- NiAs-type IrSn (P63/mmc, #194), (10-11)-oriented single crystal, current in the (10-11) plane at 90° to [-12-10], completely diffuse boundary scattering at the surfaces: r²SCAN + a Boltzmann size-effect model (remark: not checked against measurements; its bulk resistivity comes from a calculation that missed its lab check) thin-film resistivity at 295 K and 5 nm thickness 28.1 μΩ·cm, thin-film resistivity at 295 K and 10 nm thickness 20.9 μΩ·cm, thin-film resistivity at 295 K and 20 nm thickness 17.1 μΩ·cm
- tetragonal W5Si3 (I4/mcm, #140), monocrystalline with (110) top facet, current flow along [001], zero surface specularity: r²SCAN + a Boltzmann size-effect model (remark: not checked against measurements; its bulk resistivity comes from a calculation that missed its lab check) thin-film resistivity at 295 K and 5 nm thickness 69.3 μΩ·cm, thin-film resistivity at 295 K and 10 nm thickness 61.4 μΩ·cm, thin-film resistivity at 295 K and 20 nm thickness 57.6 μΩ·cm
- CaCu5-type YCu5 (P6/mmm), (0001) top surface, current along [11-20], single crystal with fully diffuse surfaces: r²SCAN + a Boltzmann size-effect model (remark: not checked against measurements; its bulk resistivity comes from a calculation that missed its lab check) thin-film resistivity at 295 K and 5 nm thickness 21.0 μΩ·cm, thin-film resistivity at 295 K and 10 nm thickness 17.1 μΩ·cm, thin-film resistivity at 295 K and 20 nm thickness 14.7 μΩ·cm
- tetragonal CuAuSn (I4/mmm, #139), monocrystalline with (111) top facet, current flow along [1-10], zero surface specularity: r²SCAN + a Boltzmann size-effect model (remark: not checked against measurements; its bulk resistivity comes from a calculation that missed its lab check) thin-film resistivity at 295 K and 5 nm thickness 17.2 μΩ·cm, thin-film resistivity at 295 K and 10 nm thickness 13.1 μΩ·cm, thin-film resistivity at 295 K and 20 nm thickness 11.0 μΩ·cm
- cubic W (Im-3m, #229), (111)-oriented single crystal, current in the (111) plane at 90° to [10-1], completely diffuse boundary scattering at the surfaces: r²SCAN + a Boltzmann size-effect model thin-film resistivity at 295 K and 5 nm thickness 14.0 μΩ·cm, thin-film resistivity at 295 K and 10 nm thickness 9.50 μΩ·cm, thin-film resistivity at 295 K and 20 nm thickness 7.12 μΩ·cm
- B2 MgAu, grain-boundary-free, perfectly rough surfaces (p = 0), orientationally averaged: PBEsol + a Boltzmann size-effect model (remark: not checked against measurements; its bulk resistivity comes from a calculation that missed its lab check) thin-film resistivity at 295 K and 5 nm thickness 13.8 μΩ·cm, thin-film resistivity at 295 K and 10 nm thickness 9.86 μΩ·cm, thin-film resistivity at 295 K and 20 nm thickness 7.71 μΩ·cm, thin-film resistivity at 295 K and 50 nm thickness 6.37 μΩ·cm
- cubic LiAg2Ge (Fm-3m, #225), (001)-oriented single crystal, current in the (001) plane at 90° to [110], completely diffuse boundary scattering at the surfaces: r²SCAN + a Boltzmann size-effect model (remark: not checked against measurements; its bulk resistivity comes from a calculation that missed its lab check; the phonons aren't converged) thin-film resistivity at 295 K and 5 nm thickness 25.1 μΩ·cm, thin-film resistivity at 295 K and 10 nm thickness 19.4 μΩ·cm, thin-film resistivity at 295 K and 20 nm thickness 16.2 μΩ·cm
- CrB-type TaB, (001)-oriented single crystal, current in the (001) plane at 90° to [100], completely diffuse boundary scattering at the surfaces: r²SCAN + a Boltzmann size-effect model (remark: not checked against measurements; its bulk resistivity comes from a calculation that missed its lab check) thin-film resistivity at 295 K and 5 nm thickness 20.3 μΩ·cm, thin-film resistivity at 295 K and 10 nm thickness 14.6 μΩ·cm, thin-film resistivity at 295 K and 20 nm thickness 11.3 μΩ·cm
- L10 MgIn, monocrystalline with (100) top facet, current flow along [010], zero surface specularity: r²SCAN + a Boltzmann size-effect model (remark: not checked against measurements; its bulk resistivity comes from a calculation that missed its lab check) thin-film resistivity at 295 K and 5 nm thickness 9.24 μΩ·cm, thin-film resistivity at 295 K and 10 nm thickness 7.13 μΩ·cm, thin-film resistivity at 295 K and 20 nm thickness 6.04 μΩ·cm
- tetragonal Pt2CuIn (P4/mmm, #123), grain-boundary-free, perfectly rough surfaces (p = 0), orientationally averaged: PBEsol + a Boltzmann size-effect model (remark: not checked against measurements; its bulk resistivity comes from a calculation that missed its lab check) thin-film resistivity at 295 K and 5 nm thickness 22.1 μΩ·cm, thin-film resistivity at 295 K and 10 nm thickness 15.4 μΩ·cm, thin-film resistivity at 295 K and 20 nm thickness 11.6 μΩ·cm, thin-film resistivity at 295 K and 50 nm thickness 9.19 μΩ·cm
- Pt7Cu (Fm-3m), (111) top surface, current along [10-1], single crystal with fully diffuse surfaces: r²SCAN + a Boltzmann size-effect model (remark: not checked against measurements; its bulk resistivity comes from a calculation that missed its lab check) thin-film resistivity at 295 K and 5 nm thickness 13.2 μΩ·cm, thin-film resistivity at 295 K and 10 nm thickness 11.6 μΩ·cm, thin-film resistivity at 295 K and 20 nm thickness 10.8 μΩ·cm
- L10 PtZn, monocrystalline with (110) top facet, current flow along [001], zero surface specularity: r²SCAN + a Boltzmann size-effect model (remark: not checked against measurements; its bulk resistivity comes from a calculation that missed its lab check) thin-film resistivity at 295 K and 5 nm thickness 7.41 μΩ·cm, thin-film resistivity at 295 K and 10 nm thickness 5.32 μΩ·cm, thin-film resistivity at 295 K and 20 nm thickness 4.04 μΩ·cm
- rhombohedral Y2Rh3Ge (R-3m, #166), grain-boundary-free, perfectly rough surfaces (p = 0), orientationally averaged: RPBE + a Boltzmann size-effect model (remark: not checked against measurements; its bulk resistivity comes from a calculation that missed its lab check) thin-film resistivity at 295 K and 5 nm thickness 53.6 μΩ·cm, thin-film resistivity at 295 K and 10 nm thickness 44.3 μΩ·cm, thin-film resistivity at 295 K and 20 nm thickness 39.6 μΩ·cm, thin-film resistivity at 295 K and 50 nm thickness 36.9 μΩ·cm
- D022 Al3Hf (I4/mmm), averaged over orientations, single crystal with fully diffuse surfaces, D022 structure: r²SCAN + SOC + a Boltzmann size-effect model (remark: not checked against measurements; its bulk resistivity comes from a calculation that missed its lab check) thin-film resistivity at 295 K and 5 nm thickness 23.3 μΩ·cm, thin-film resistivity at 295 K and 10 nm thickness 16.7 μΩ·cm, thin-film resistivity at 295 K and 20 nm thickness 13.1 μΩ·cm, thin-film resistivity at 295 K and 50 nm thickness 10.8 μΩ·cm
- Re3N (P-6m2), (10-11) top surface, current along [-12-10], single crystal with fully diffuse surfaces: r²SCAN + a Boltzmann size-effect model (remark: not checked against measurements; its bulk resistivity comes from a calculation that missed its lab check) thin-film resistivity at 295 K and 5 nm thickness 27.0 μΩ·cm, thin-film resistivity at 295 K and 10 nm thickness 21.9 μΩ·cm, thin-film resistivity at 295 K and 20 nm thickness 19.2 μΩ·cm
- TiCr2 (Fd-3m), (110) top surface, current in that plane and perpendicular to [1-10], single crystal with fully diffuse surfaces: r²SCAN + a Boltzmann size-effect model (remark: not checked against measurements; its bulk resistivity comes from a calculation that missed its lab check) thin-film resistivity at 295 K and 5 nm thickness 27.6 μΩ·cm, thin-film resistivity at 295 K and 10 nm thickness 21.1 μΩ·cm, thin-film resistivity at 295 K and 20 nm thickness 17.5 μΩ·cm
- cubic ScRh3 (Pm-3m, #221), monocrystalline with (111) top facet, current flow along [10-1], zero surface specularity: r²SCAN + a Boltzmann size-effect model (remark: not checked against measurements; its bulk resistivity comes from a calculation that missed its lab check) thin-film resistivity at 295 K and 5 nm thickness 21.5 μΩ·cm, thin-film resistivity at 295 K and 10 nm thickness 17.9 μΩ·cm, thin-film resistivity at 295 K and 20 nm thickness 15.9 μΩ·cm
- hexagonal WC (P-6m2, #187), (0001)-oriented single crystal, current in the (0001) plane at 90° to [11-20], completely diffuse boundary scattering at the surfaces: r²SCAN + a Boltzmann size-effect model (remark: not checked against measurements; its bulk resistivity comes from a calculation that missed its lab check) thin-film resistivity at 295 K and 5 nm thickness 25.6 μΩ·cm, thin-film resistivity at 295 K and 10 nm thickness 20.1 μΩ·cm, thin-film resistivity at 295 K and 20 nm thickness 16.7 μΩ·cm
- Cu3Al (Pmmn), (111) top surface, current along [10-1], single crystal with fully diffuse surfaces, with the a axis shorter than b: r²SCAN + a Boltzmann size-effect model (remark: not checked against measurements; its bulk resistivity comes from a calculation that missed its lab check) thin-film resistivity at 295 K and 5 nm thickness 10.7 μΩ·cm, thin-film resistivity at 295 K and 10 nm thickness 7.73 μΩ·cm, thin-film resistivity at 295 K and 20 nm thickness 6.09 μΩ·cm
- B19 MoRh (Pmma), (111) top surface, current in that plane and perpendicular to [1-10], single crystal with fully diffuse surfaces: PBEsol + a Boltzmann size-effect model (remark: not checked against measurements; its bulk resistivity comes from a calculation that missed its lab check; the lattice has imaginary phonons at 295 K in one or more functionals) thin-film resistivity at 295 K and 5 nm thickness 17.8 μΩ·cm, thin-film resistivity at 295 K and 10 nm thickness 14.4 μΩ·cm, thin-film resistivity at 295 K and 20 nm thickness 12.6 μΩ·cm
- cubic Li2IrIn (F-43m, #216), monocrystalline with (001) top facet, current flow along [110], zero surface specularity: r²SCAN + a Boltzmann size-effect model (remark: not checked against measurements; its bulk resistivity comes from a calculation that missed its lab check) thin-film resistivity at 295 K and 5 nm thickness 19.8 μΩ·cm, thin-film resistivity at 295 K and 10 nm thickness 14.3 μΩ·cm, thin-film resistivity at 295 K and 20 nm thickness 11.0 μΩ·cm
- LuGe2 (Cmcm), (100) top surface, current in that plane and perpendicular to [001], single crystal with fully diffuse surfaces: r²SCAN + a Boltzmann size-effect model (remark: not checked against measurements; its bulk resistivity comes from a calculation that missed its lab check) thin-film resistivity at 295 K and 5 nm thickness 69.6 μΩ·cm, thin-film resistivity at 295 K and 10 nm thickness 57.6 μΩ·cm, thin-film resistivity at 295 K and 20 nm thickness 51.5 μΩ·cm
- tetragonal Ni2B (I4/mcm, #140), (001)-oriented single crystal, current in the (001) plane at 90° to [100], completely diffuse boundary scattering at the surfaces: r²SCAN + a Boltzmann size-effect model (remark: not checked against measurements; its bulk resistivity comes from a calculation that missed its lab check) thin-film resistivity at 295 K and 5 nm thickness 15.9 μΩ·cm, thin-film resistivity at 295 K and 10 nm thickness 13.2 μΩ·cm, thin-film resistivity at 295 K and 20 nm thickness 11.4 μΩ·cm
- CaZn5 (P6/mmm), (10-11) top surface, current along [-12-10], single crystal with fully diffuse surfaces: r²SCAN + a Boltzmann size-effect model (remark: not checked against measurements; its bulk resistivity comes from a calculation that missed its lab check) thin-film resistivity at 295 K and 5 nm thickness 23.0 μΩ·cm, thin-film resistivity at 295 K and 10 nm thickness 18.9 μΩ·cm, thin-film resistivity at 295 K and 20 nm thickness 16.6 μΩ·cm
- tetragonal YIr2Si2 (I4/mmm, #139), (100)-oriented single crystal, current in the (100) plane at 90° to [010], completely diffuse boundary scattering at the surfaces: r²SCAN + a Boltzmann size-effect model (remark: not checked against measurements; its bulk resistivity comes from a calculation that missed its lab check) thin-film resistivity at 295 K and 5 nm thickness 20.2 μΩ·cm, thin-film resistivity at 295 K and 10 nm thickness 15.7 μΩ·cm, thin-film resistivity at 295 K and 20 nm thickness 13.4 μΩ·cm
- orthorhombic MgAlSi (Pnma, #62), grain-boundary-free, perfectly rough surfaces (p = 0), orientationally averaged: PBEsol + a Boltzmann size-effect model (remark: not checked against measurements; its bulk resistivity comes from a calculation that missed its lab check) thin-film resistivity at 295 K and 5 nm thickness 33.7 μΩ·cm, thin-film resistivity at 295 K and 10 nm thickness 24.9 μΩ·cm, thin-film resistivity at 295 K and 20 nm thickness 20.0 μΩ·cm, thin-film resistivity at 295 K and 50 nm thickness 17.0 μΩ·cm
- tetragonal ScNi2Si2 (I4/mmm, #139), grain-boundary-free, perfectly rough surfaces (p = 0), orientationally averaged: PBEsol + a Boltzmann size-effect model (remark: not checked against measurements; its bulk resistivity comes from a calculation that missed its lab check) thin-film resistivity at 295 K and 5 nm thickness 26.5 μΩ·cm, thin-film resistivity at 295 K and 10 nm thickness 21.5 μΩ·cm, thin-film resistivity at 295 K and 20 nm thickness 19.0 μΩ·cm, thin-film resistivity at 295 K and 50 nm thickness 17.5 μΩ·cm
- CaCu4In (F-43m), (110) top surface, current in that plane and perpendicular to [1-10], single crystal with fully diffuse surfaces: r²SCAN + a Boltzmann size-effect model (remark: not checked against measurements; its bulk resistivity comes from a calculation that missed its lab check) thin-film resistivity at 295 K and 5 nm thickness 27.6 μΩ·cm, thin-film resistivity at 295 K and 10 nm thickness 20.8 μΩ·cm, thin-film resistivity at 295 K and 20 nm thickness 17.3 μΩ·cm
- CsCl-type RhZn, monocrystalline with (001) top facet, current flow along [100], zero surface specularity: r²SCAN + a Boltzmann size-effect model (remark: not checked against measurements; its bulk resistivity comes from a calculation that missed its lab check) thin-film resistivity at 295 K and 5 nm thickness 13.0 μΩ·cm, thin-film resistivity at 295 K and 10 nm thickness 9.01 μΩ·cm, thin-film resistivity at 295 K and 20 nm thickness 6.75 μΩ·cm
- cubic Li2AuIn (F-43m, #216), monocrystalline with (111) top facet, current flow along [10-1], zero surface specularity: r²SCAN + a Boltzmann size-effect model (remark: not checked against measurements; its bulk resistivity comes from a calculation that missed its lab check) thin-film resistivity at 295 K and 5 nm thickness 18.5 μΩ·cm, thin-film resistivity at 295 K and 10 nm thickness 13.7 μΩ·cm, thin-film resistivity at 295 K and 20 nm thickness 11.2 μΩ·cm
- tetragonal Zr2Al (I4/mcm, #140), monocrystalline with (001) top facet, current flow along [100], zero surface specularity: r²SCAN + a Boltzmann size-effect model (remark: not checked against measurements; its bulk resistivity comes from a calculation that missed its lab check) thin-film resistivity at 295 K and 5 nm thickness 61.6 μΩ·cm, thin-film resistivity at 295 K and 10 nm thickness 57.1 μΩ·cm, thin-film resistivity at 295 K and 20 nm thickness 54.7 μΩ·cm
- NiAs-type PtBi, (0001)-oriented single crystal, current in the (0001) plane at 90° to [11-20], completely diffuse boundary scattering at the surfaces: r²SCAN + a Boltzmann size-effect model (remark: not checked against measurements; its bulk resistivity comes from a calculation that missed its lab check) thin-film resistivity at 295 K and 5 nm thickness 20.4 μΩ·cm, thin-film resistivity at 295 K and 10 nm thickness 15.5 μΩ·cm, thin-film resistivity at 295 K and 20 nm thickness 12.8 μΩ·cm